With DFT-r2SCAN, we obtain for BaCaSnO4 in Cmcm a cell volume per atom of 15.1 Å³ per atom.